The reaction [C6H5N]H* + Hf(NMe2)4 → [C6H5N]Hf(NMe2)3* + HNMe2 (Hf(NMe2)4 = tetrakis(dimethylamido)hafnium) at a full inhibitor layer of aniline (bound by aniline + OH* → C6H6N* + H2O; 3.6 per nm²) on Co native oxide surface model: wurtzite CoO(0001), 5.7 OH/nm², all bridging (supercell area of 1.40 nm²) was studied in r²SCAN+rVV10, where its Bader charge of the reacting H atom at the transition state equals 0.40 e and its Bader charge of the reacting Hf atom at the transition state equals 2.42 e.

Within DFT-PBEsol, the band of the antisymmetric Mo-O stretch of O bonded to Mo and Ru (one mode per cell) at the reacting site after the step MoO2Cl2 → MoO2Cl* + Cl* on clean (0001) surface of ruthenium (simulation cell of 1.0 nm²) (remark: the product may have lower forms) is found to have a mean length of the stretching bonds of 1.782 Å.

The O vacancy (V_O) in alpha-quartz silica (P3221) (charge -1, spin 1/2, about C1 symmetry, nucleus: Si with 3 O at 1.67 to 1.70 Å and 1 Si at 2.43 Å, with the most spin) was studied in DD-PBE0 on HSE06 geometries (remark: a lower, rearranged state exists; the isotropic part lacks core polarization), where its isotropic ²⁹Si hyperfine coupling a equals -675 MHz and its axial ²⁹Si hyperfine coupling b (A∥ = a + 2b) equals -33.0 MHz.

The reaction HexSH → SH* + C6H13* (HexSH = hexanethiol) on bare copper(111) (supercell area of 0.88 nm²) was studied in optB88-vdW//r²SCAN+rVV10 (remark: r2SCAN+rVV10 missed its lab check on barriers; crowded by its periodic images), where its activation barrier (from the adsorbed state) equals 1.05 eV and its transition-state energy (relative to the separated reactants) equals -0.17 eV.

Within DFT-r2SCAN, Cl substituting for Si at the coincidence interface of Si-terminated NiSi2(111) with Ti-terminated TiN(111) (one solute atom per 0.88 nm², matched at 7:12 surface cells, rotated by 10.9°, TiN strained by -2.8% and -2.8%) (remark: this method missed its lab check; an idealized interface, with no sites tried inside the TiN; the conductor would break within itself first) is found to have a Rice-Wang change in the work of separation per solute atom (negative if embrittling) (solute on the NiSi2 fracture surface) of -1.54 eV and a change in the work of separation per area (solute on the NiSi2 fracture surface) of -0.28 J/m².

Within r²SCAN+rVV10//rev-vdW-DF2, the bond scission of adsorbed SiHF2 that gives SiF2* and H* on tungsten (110) (remark: the same calculation in rev-vdW-DF2 missed its lab check) is found to have an activation barrier from the adsorbed reactant of 0.08 eV.

F on O's site in θ-Al2O3 (C2/m) (charge 0, spin 1/2, on the O site with 3 Al at a mean 1.79 Å, about Cs symmetry, nucleus: O with 4 Al at 1.80 to 1.99 Å, 1.8 Å from the atom with the most spin, mean of 2 alike) was studied in r²SCAN on HSE06 geometries (remark: this charge is never the stable one), where its quadrupole coupling eQVzz/h of ¹⁷O equals -0.71 MHz and its net spin on the atom (in its Voronoi cell) equals 0.050 electrons.

Within ωB97M-V//ωB97X-D3(BJ), gaseous Al(SiH3)Cl⁻ (anion of: chloro(silyl)aluminium) is found to have a ground-state spin multiplicity of 1.

Within ωB97M-V//ωB97X-D3(BJ), the gas-phase dissociation GeBrI3⁺ (rearranged) → GeBrI2⁺ + I (remark: not checked against measurements) is found to have a dissociation energy at 0 K of 0.75 eV.

Within rev-vdW-DF2//r²SCAN+rVV10, CoCp(CO)2 adsorbed on amorphous InGaZnO4 with 6.9 OH per nm² (not dissociated, surface concentration 0.86E14 cm-2) (remark: not checked against measurements; one small patch, and a learned potential made the glass; the surface is metastable, as it has a lower form) is found to have an adsorption energy (negative if bound) of -0.76 eV.

Interstitial Si in TiSi2 (Cmcm) (in an open site, not as a dumbbell, lowest such form found) was studied in RPBE + dilute-defect thermodynamics (remark: not checked against measurements), where its effective (Arrhenius) formation energy at 300 °C (stoichiometric crystal) equals 4.03 eV, its effective (Arrhenius) formation energy at 300 °C (0.2 at.% excess Si) equals 3.63 eV and its effective (Arrhenius) formation energy at 300 °C (0.2 at.% excess Ti) equals 4.80 eV.

Within r²SCAN-D4//ωB97X-D3(BJ), the gas-phase dissociative ionization e⁻ + AlMe2(OMe) → AlMe(OMe)⁺ + CH3 + 2 e⁻ (remark: not checked against measurements) is found to have a thermochemical threshold energy at 0 K of 9.77 eV.

Within optB88-vdW//rev-vdW-DF2, SiH2N(CH3)2(ads) → N(CH3)2(ads) + SiH2(ads) on Mo(321) (remark: not checked against measurements) is found to have a reaction energy (each species adsorbed separately) of -0.78 eV.

Within CCSD(T)//ωB97X-D3(BJ), the gas-phase electron-impact dissociative ionization CHFCl2 + e⁻ → Cl⁺ + CHFCl + 2e⁻ is found to have a thermochemical threshold energy at 0 K of 16.31 eV.

Re3As7 (Im-3m) (r²SCAN geometry) was studied in r²SCAN + spin-orbit coupling, where its mean Fermi velocity equals 1.44 ×10⁵ m/s.

Within DFT-r2SCAN, Ir (Fm-3m) (in biaxial tension in (110), equal strains in the plane, free along its normal) is found to have a biaxial modulus (at small strain) of 809 GPa.

Within ωB97X-D3(BJ), the gas-phase ligand exchange Nb(CH3)3Cl2 + AlH3 → NbH(CH3)2Cl2 + AlH2(CH3) is found to have a reaction entropy at 298 K and 1 bar of 32.4 J/(mol K) and a zero-point contribution to the reaction enthalpy of 3.3 kJ/mol.

Interstitial P in wurtzite GaN (P63mc) was studied in DD-RSH-CAM (remark: a lower state may be missing; this method missed its lab check), where its transition level above valence band (+3/+1) equals 2.06 eV, its transition level below conduction band (+3/+1) equals 1.57 eV, its transition level above valence band (+1/0) equals 2.15 eV, its transition level below conduction band (+1/0) equals 1.48 eV, its transition level above valence band (0/-1) equals 3.22 eV and its transition level below conduction band (0/-1) equals 0.42 eV.

Within rev-vdW-DF2, an ordered monolayer of the phosphonic acid C12H11O3P (R-PO(OH)2 → RPO3H* + H*, R = biphenyl-4-yl, H* on a surface anion) on bare (101) surface of anatase TiO2 (molecules packed at 2.58 per nm², 1 to a cell) (remark: this kind of calculation missed its lab check) is found to have a monolayer thickness (from the uncoated surface's top atom to the molecules', not counting H) of 8.6 Å.

A He interstitial (He_i) in ferroelectric orthorhombic hafnium oxide (at the energy minimum of the migration path) was studied in DFT-HSE06 (remark: a rival form or path lies close; not checked against measurements), where its relaxation volume (charge 0) equals 4.2 Å³.

Within ωB97M-V//ωB97X-D3(BJ), gaseous Co(CO)(NCMe) (name: (acetonitrile)(carbonyl)cobalt) (remark: not checked against measurements; a ground state's spin is unsure; spin-contaminated) is found to have an adiabatic electron affinity of 0.33 eV.

The reaction Si-O + H2O → Si-OH + H-O of one molecule with one Si-O bond in amorphous phase of Na2Si2O5 (single typical site, bond length 1.63 Å, target Si coordination: 4 O, leaving O coordination: 2 Si and 1 Na, angles to the bond at O: 117°, 122°) was studied in r²SCAN+rVV10 (remark: this method missed its lab check on reaction energies; a learned potential made the glass; other bonds change too; the search is unsure in glasses with a metal), where its reaction energy (from the free gas and the empty glass, negative if favourable) equals -0.08 eV.

CH3CH2CH3 adsorbed on Si-terminated ZrSi2(021) (axes c < a < b) was studied in detailed balance with unit sticking on rev-vdW-DF2 (remark: this method missed its lab check on binding energies), where its log10 of the desorption rate constant in s⁻¹ (200 °C) equals 12.4, its log10 of the desorption rate constant in s⁻¹ (300 °C) equals 12.8 and its log10 of the desorption rate constant in s⁻¹ (400 °C) equals 13.0.

4-atom In nucleus on an Al(111) substrate (lowest-energy structure lying parallel to the surface) was studied in r²SCAN+rVV10, where its shortest In-In distance within the cluster equals 3.07 Å, its shortest distance to a surface Al atom equals 2.88 Å, its net Hirshfeld spin moment on the cluster equals 0.0 μB and its adhesion energy against the free cluster frozen in this shape (positive if bound) equals 5.53 eV.